When the reaction Ir(CH2CHCHCH2)(Cp)* → Ir(CH2CHCCH2)(Cp)* + H* on Ir(211) precovered with 5.5 H per nm² (A = 1.82 nm²) is calculated with rev-vdW-DF2, the stretched C-H bond length in the TS geometry (bond breaking) is 1.32 Å, the TS imaginary mode frequency with a frozen slab (absolute value) is 366 cm-1, the net QTAIM charge on the adsorbate in the transition state is 0.28 e and the zero-point energy contribution to the forward activation barrier is -0.15 eV.